Si dangling bond back-bonded to three C atoms near the interface of SiO2 on the polar (0001) and (000-1) faces of 4H-SiC, 0.8 Å into the 4H-SiC from interface 1, the Si face, (0001), of 4H-SiC against SiO2, total charge 0, reaction: Si• + H2S → Si-SH + H by DFT (r2SCAN) (remark: one path at one site in one model; not checked against measurements) -> initial-state energy relative to the isolated neutral dangling bond and gas-phase H2S 0.63 eV
wurtzite gallium mononitride [P6_3mc], Fe(Ga)-Cd(Ga) pair, charge 0, spin 2, about C1 symmetry, nucleus: N with 3 Ga at 1.95 to 1.97 Å and 1 Fe at 1.96 Å, 1.96 Å from the atom with the most spin by r2SCAN on HSE06 geometries (remark: in a test radical the isotropic part was over 25% off the all-electron value) -> a_iso(¹⁴N) 8.54 MHz, ¹⁴N anisotropic hyperfine constant b (A∥ = a + 2b) 1.48 MHz